First-principles data

Within DFT-r2SCAN, Cu2SSe2Zr (space group C2/m) is found to have a ∂E_g/∂p of -43.0 meV/GPa, a calculated volumetric deformation potential of the energy gap of 2.16 eV, a calculated direct-gap volume deformation potential a_V of 0.69 eV and a bulk modulus of elasticity of 50.3 GPa. Cs4BiSbCl12 (space group I41/amd) was studied in r²SCAN+rVV10, where its ∂E_g/∂p equals -55.8 meV/GPa, its calculated volumetric deformation potential of the energy gap equals 0.82 eV and its bulk modulus of elasticity equals 14.7 GPa. Within DFT-r2SCAN, AgCd2AlS4 (space group I-42m) is found to have a ∂E_g/∂p of 48.8 meV/GPa, a calculated volumetric deformation potential of the energy gap of -3.14 eV, a calculated direct-gap volume deformation potential a_V of -2.72 eV and a bulk modulus of elasticity of 64.3 GPa. K2CuVS4 (space group Fddd) was studied in r²SCAN+rVV10, where its ∂E_g/∂p equals -1.1 meV/GPa, its calculated volumetric deformation potential of the energy gap equals 0.03 eV, its calculated direct-gap volume deformation potential a_V equals -0.10 eV and its bulk modulus of elasticity equals 24.4 GPa. B2Cs2O6Zr (space group R-3m) was studied in r²SCAN+rVV10, where its ∂E_g/∂p equals -13.3 meV/GPa, its calculated volumetric deformation potential of the energy gap equals 0.50 eV, its calculated direct-gap volume deformation potential a_V equals 0.50 eV and its bulk modulus of elasticity equals 37.3 GPa. MnO7Sr3Ti (space group I4mm) was studied in r²SCAN+U, where its ∂E_g/∂p equals 27.7 meV/GPa, its calculated volumetric deformation potential of the energy gap equals -4.23 eV, its calculated direct-gap volume deformation potential a_V equals -4.23 eV, its logarithmic volume derivative of the magnetic moment equals 0.45 and its bulk modulus of elasticity equals 153 GPa. Within r²SCAN+rVV10, AgErTe2 (space group P-421m) (remark: 4f levels left out) is found to have a ∂E_g/∂p of -23.3 meV/GPa, a calculated volumetric deformation potential of the energy gap of 1.16 eV, a calculated direct-gap volume deformation potential a_V of 0.83 eV and a bulk modulus of elasticity of 49.8 GPa. GdYCu2O4 (space group P-3m1) was studied in DFT-r2SCAN, where its ∂E_g/∂p equals 2.7 meV/GPa, its calculated volumetric deformation potential of the energy gap equals -0.33 eV, its calculated direct-gap volume deformation potential a_V equals -0.36 eV, its logarithmic volume derivative of the magnetic moment equals 0.02 and its bulk modulus of elasticity equals 122 GPa. FeSe5Th2 (space group C2/c) was studied in DFT-r2SCAN, where its ∂E_g/∂p equals -4.1 meV/GPa, its calculated volumetric deformation potential of the energy gap equals 0.30 eV, its calculated direct-gap volume deformation potential a_V equals 0.30 eV, its logarithmic volume derivative of the magnetic moment equals 0.12 and its bulk modulus of elasticity equals 74.0 GPa. Within r²SCAN+rVV10, Y2Se3 (space group C2/m) is found to have a ∂E_g/∂p of -80.7 meV/GPa, a calculated volumetric deformation potential of the energy gap of 3.74 eV, a calculated direct-gap volume deformation potential a_V of 1.52 eV and a bulk modulus of elasticity of 46.3 GPa. Within r²SCAN+U, AsCrCuO6 (space group P42nm) is found to have a ∂E_g/∂p of 14.0 meV/GPa, a calculated volumetric deformation potential of the energy gap of -3.18 eV, a calculated direct-gap volume deformation potential a_V of -3.01 eV, a logarithmic volume derivative of the magnetic moment of 0.83 and a bulk modulus of elasticity of 227 GPa. Within DFT-r2SCAN, AlCaLaO4 (space group I4mm) is found to have a ∂E_g/∂p of -2.1 meV/GPa, a calculated volumetric deformation potential of the energy gap of 0.35 eV, a calculated direct-gap volume deformation potential a_V of 0.34 eV and a bulk modulus of elasticity of 169 GPa. Br5NiRb2 (space group I4mm) was studied in r²SCAN+U+rVV10, where its ∂E_g/∂p equals -18.4 meV/GPa, its calculated volumetric deformation potential of the energy gap equals 0.31 eV, its calculated direct-gap volume deformation potential a_V equals 0.20 eV, its logarithmic volume derivative of the magnetic moment equals 0.32 and its bulk modulus of elasticity equals 16.8 GPa. Within r²SCAN+rVV10, C4H6CuN6Na2O4 (space group P2/c) is found to have a ∂E_g/∂p of -9.4 meV/GPa, a calculated volumetric deformation potential of the energy gap of 0.22 eV, a calculated direct-gap volume deformation potential a_V of 0.12 eV, a logarithmic volume derivative of the magnetic moment of 0.05 and a bulk modulus of elasticity of 23.3 GPa. LaMgInGe2 (space group P3m1) was studied in DFT-r2SCAN, where its ∂E_g/∂p equals -12.4 meV/GPa, its calculated volumetric deformation potential of the energy gap equals 0.77 eV, its calculated direct-gap volume deformation potential a_V equals -2.04 eV and its bulk modulus of elasticity equals 62.1 GPa. Within DFT-r2SCAN, BeS2Zn (space group I-42d) is found to have a ∂E_g/∂p of -27.4 meV/GPa, a calculated volumetric deformation potential of the energy gap of 2.40 eV, a calculated direct-gap volume deformation potential a_V of 2.40 eV and a bulk modulus of elasticity of 87.5 GPa. Within r²SCAN+rVV10, Ag2GeTe3 (space group Cmc21) is found to have a ∂E_g/∂p of 41.3 meV/GPa, a calculated volumetric deformation potential of the energy gap of -1.90 eV, a calculated direct-gap volume deformation potential a_V of -1.93 eV and a bulk modulus of elasticity of 46.1 GPa. Within DFT-r2SCAN, AlMgS4Sc (space group Imma) is found to have a ∂E_g/∂p of -3.7 meV/GPa, a calculated volumetric deformation potential of the energy gap of 0.32 eV, a calculated direct-gap volume deformation potential a_V of 0.32 eV and a bulk modulus of elasticity of 85.2 GPa. Ba6F3N2P (space group C2/m) was studied in r²SCAN+rVV10, where its ∂E_g/∂p equals -37.9 meV/GPa, its calculated volumetric deformation potential of the energy gap equals 1.60 eV, its calculated direct-gap volume deformation potential a_V equals 1.29 eV and its bulk modulus of elasticity equals 42.4 GPa. Within r²SCAN+rVV10, Sb2Te5 (space group C2/m) is found to have a ∂E_g/∂p of -389 meV/GPa, a calculated volumetric deformation potential of the energy gap of 2.21 eV, a calculated direct-gap volume deformation potential a_V of 2.14 eV and a bulk modulus of elasticity of 5.7 GPa. Ga2Se4Te (space group I4/m) was studied in r²SCAN+rVV10, where its ∂E_g/∂p equals 7.3 meV/GPa, its calculated volumetric deformation potential of the energy gap equals -0.19 eV, its calculated direct-gap volume deformation potential a_V equals 2.03 eV and its bulk modulus of elasticity equals 25.8 GPa. Within DFT-r2SCAN, NaSc(SO4)2 (space group C2/m) is found to have a ∂E_g/∂p of -6.4 meV/GPa, a calculated volumetric deformation potential of the energy gap of 0.18 eV, a calculated direct-gap volume deformation potential a_V of 0.18 eV and a bulk modulus of elasticity of 28.0 GPa. ZrAuAl (space group F-43m) was studied in DFT-r2SCAN, where its ∂E_g/∂p equals 0.8 meV/GPa, its calculated volumetric deformation potential of the energy gap equals -0.10 eV, its calculated direct-gap volume deformation potential a_V equals -0.10 eV and its bulk modulus of elasticity equals 128 GPa. GaHgInTe4 (space group I-4) was studied in r²SCAN+rVV10, where its ∂E_g/∂p equals 43.8 meV/GPa, its calculated volumetric deformation potential of the energy gap equals -1.40 eV, its calculated direct-gap volume deformation potential a_V equals -1.40 eV and its bulk modulus of elasticity equals 31.9 GPa.